Simulation summary

At the RPBE ΔSCF on r2SCAN+rVV10 geometries level, a surface Ta atom (bonded to 9 Ta, and to N of the adsorbate; 0.1 Å above the adsorbate-free surface's top heavy atom) beside reacted NO (split into N (on Ta) and O (on Ta)) on pristine tantalum (110) substrate (at a coverage of 0.81/nm²) (remark: other products may be lower) shows a core-level Ta 4f7/2 binding energy (from the Fermi level, calibrated to one measured line) of 22.02 eV and a core-level Ta 4f7/2 binding-energy shift (relative to the substrate's own line) of 0.45 eV.
According to RPBE ΔSCF on r2SCAN+rVV10 geometries, a surface Ta atom (bonded to H and 3 N; level with the adsorbate-free surface's top heavy atom) beside reacted MeOH (split into CH3O (on Ta) and H (on Ta)) on bare θ-TaN(0001), ending in Ta (at a coverage of 1.12/nm²) (remark: its lab check passed, but had no case like this; the surface is metastable, as it has a lower form; its calibration, in a metal, may not carry over; other products may be lower) has a core-level Ta 4f7/2 binding energy (from the Fermi level, calibrated to one measured line) of 22.53 eV.